## a-Ga-Zn-O (cation ratio Ga:Zn = 1:5), 11 O atoms (those within 4 Å of the defect) at an O vacancy holding one H (charge -1; as H on metal; the missing O was bonded to 1 Ga and 3 Zn; nearest metals Zn at 1.4 Å, Zn at 1.9 Å, Zn at 2.0 Å, Ga at 2.3 Å and Zn at 3.3 Å)
r2SCAN results
remark: not checked against measurements; a learned potential made the glass; it may ionize in a larger cell; metals trap two of the electrons, and in HSE06 such forms are almost never as stable as charge +1; without the cell's charged background, about 0.2 eV higher per unit of positive charge
mean initial-state chemical shift in O 1s binding energy with respect to the same sites in the defect-free host: -0.14 eV

## InGaZnO₄ (amorphous, quench rate = 270 K/ps), 96 O atoms, sample 6, generated by quenching, no defect introduced
r2SCAN results
remark: not checked against measurements; a learned potential made the glass
mean initial-state 1s binding energy of the 7 O atoms bound to 2 In and 2 Zn minus that of all O atoms: -0.22 eV
mean initial-state 1s binding energy of the 4 O atoms bound to 3 In and 1 Ga minus that of all O atoms: 0.42 eV
mean initial-state 1s binding energy of the 7 O atoms bound to 3 In and 1 Zn minus that of all O atoms: -0.01 eV
mean initial-state 1s binding energy of the 9 O atoms bound to 1 In and 2 Ga minus that of all O atoms: 0.20 eV
avg. O 1s ΔBE vs. overall mean (initial state, 5 sites bonded to 1 In + 2 Ga + 1 Zn): 0.36 eV
avg. O 1s ΔBE vs. overall mean (initial state, 9 sites bonded to 1 In + 1 Ga + 1 Zn): -0.19 eV

## amorphous indium gallium zinc oxide with an atomic ratio of In:Ga:Zn = 10:1:1, 13 non-hydroxyl O atoms (those within 4 Å of the defect) at interstitial H (charge +1; as a hydroxyl; nearest metals Ga at 2.4 Å, In at 2.6 Å, In at 2.9 Å, In at 3.1 Å and In at 3.3 Å)
r2SCAN results
remark: not checked against measurements; a learned potential made the glass; includes a lasting rearrangement of the glass; without the cell's charged background, about 0.2 eV higher per unit of positive charge
mean initial-state chemical shift in O 1s binding energy with respect to the same sites in the defect-free host: 0.06 eV

## monoclinic HfO2(010) between Mo(110) electrodes, model's 4 O atoms bonded to three Mo and two Hf in the monoclinic HfO2(010) in a stack
PBEsol on r2SCAN geometries results
remark: atoms' shifts narrowly missed their lab check; one small model of the interface; the shift's zero is unsure by a few tenths of an eV
average initial-state O 1s XPS shift from the mean binding energy in the monoclinic HfO₂(010) region 3–5.5 Å away from the metal: 0.96 eV
lowest initial-state ΔE_B(O 1s) w.r.t. the mean E_B of sites 3–5.5 Å from the metal in monoclinic HfO₂(010): 0.73 eV
max. initial-state O 1s BE shift vs. the mean line in m-HfO₂(010) 3–5.5 Å from the metal: 1.09 eV

## amorphous form of In₂O₃, 11 non-hydroxyl O atoms (those within 4 Å of the defect) at interstitial H (charge +1; as a hydroxyl; nearest metals In at 2.6 Å, In at 2.8 Å, In at 2.9 Å, In at 3.2 Å and In at 3.3 Å)
r2SCAN results
remark: not checked against measurements; a learned potential made the glass; without the cell's charged background, about 0.2 eV higher per unit of positive charge
mean initial-state chemical shift in O 1s binding energy with respect to the same sites in the defect-free host: 0.07 eV

## amorphous indium gallium zinc oxide with an atomic ratio of In:Ga:Zn = 1:3:2, 12 O atoms (those within 4 Å of the defect) at interstitial H (charge -1; as H on metal; nearest metals Zn at 1.7 Å, In at 1.8 Å, Ga at 2.8 Å, In at 3.2 Å and Zn at 3.2 Å)
r2SCAN results
remark: not checked against measurements; a learned potential made the glass; the structure isn't a minimum in HSE06; usually not the lowest form at this charge; without the cell's charged background, about 0.2 eV higher per unit of positive charge
mean initial-state chemical shift in O 1s binding energy with respect to the same sites in the defect-free host: -0.05 eV

## amorphous indium gallium zinc oxide with an atomic ratio of In:Ga:Zn = 2:2:1, 11 non-hydroxyl O atoms (those within 4 Å of the defect) at interstitial H (charge -1; as a hydroxyl; nearest metals Ga at 2.3 Å, In at 2.7 Å, Ga at 2.9 Å, In at 2.9 Å and Ga at 2.9 Å)
r2SCAN results
remark: not checked against measurements; a learned potential made the glass; metals trap two of the electrons, and in HSE06 such forms are almost never as stable as charge +1; without the cell's charged background, about 0.2 eV higher per unit of positive charge
mean initial-state chemical shift in O 1s binding energy with respect to the same sites in the defect-free host: 0.02 eV

## a-In-Zn-O (cation ratio In:Zn = 1:5), 11 O atoms (those within 4 Å of the defect) at an O vacancy (charge 0; the missing O was bonded to 4 Zn; nearest metals Zn at 1.5 Å, Zn at 1.8 Å, Zn at 2.0 Å, Zn at 2.4 Å and Zn at 3.2 Å)
r2SCAN results
remark: not checked against measurements; a learned potential made the glass
mean initial-state chemical shift in O 1s binding energy with respect to the same sites in the defect-free host: 0.04 eV

## Al-doped HfO2/SiO2 on Si(001), model's 5 O atoms bonded to one Hf and one Si in the amorphous SiO2 on the channel's upper face in a stack
PBEsol on HSE06 geometries results
remark: atoms' shifts narrowly missed their lab check; one small model of the interface
site-averaged O 1s core-level binding-energy shift (initial-state approximation, referenced to the mean inside the amorphous SiO₂ layer on the upper face of the channel): -0.14 eV
lowest initial-state O 1s binding energy relative to its average within the amorphous SiO₂ film on the top face of the channel: -0.69 eV
initial-state shift of the oxygen 1s binding energy (highest value, relative to the mean inside the amorphous SiO₂ on the channel's upper face): 0.24 eV

## a-In-Ga-O (cation ratio In:Ga = 1:1), 11 O atoms (those within 4 Å of the defect) at an O vacancy (charge 0; the missing O was bonded to 2 In and 1 Ga; nearest metals In at 1.6 Å, In at 1.8 Å, Ga at 2.2 Å, Ga at 3.6 Å and Ga at 3.7 Å)
r2SCAN results
remark: not checked against measurements; a learned potential made the glass
mean initial-state chemical shift in O 1s binding energy with respect to the same sites in the defect-free host: 0.00 eV

## a-In-Ga-O (cation ratio In:Ga = 3:1), 12 O atoms (those within 4 Å of the defect) at an O vacancy holding one H (charge -1; as H on metal; the missing O was bonded to 3 In and 1 Ga; nearest metals Ga at 1.6 Å, In at 2.3 Å, In at 2.6 Å, In at 3.0 Å and In at 3.6 Å)
r2SCAN results
remark: not checked against measurements; a learned potential made the glass; it may ionize in a larger cell; metals trap two of the electrons, and in HSE06 such forms are almost never as stable as charge +1; without the cell's charged background, about 0.2 eV higher per unit of positive charge
mean initial-state chemical shift in O 1s binding energy with respect to the same sites in the defect-free host: -0.05 eV

## amorphous indium gallium zinc oxide with an atomic ratio of In:Ga:Zn = 4:2:3, 12 O atoms (those within 4 Å of the defect) at an O vacancy holding one H (charge +1; as H on metal; the missing O was bonded to 1 In, 1 Ga and 2 Zn; nearest metals Zn at 1.8 Å, Zn at 2.1 Å, In at 2.5 Å, Ga at 2.9 Å and Zn at 3.4 Å)
r2SCAN results
remark: not checked against measurements; a learned potential made the glass; without the cell's charged background, about 0.2 eV higher per unit of positive charge
mean initial-state chemical shift in O 1s binding energy with respect to the same sites in the defect-free host: 0.08 eV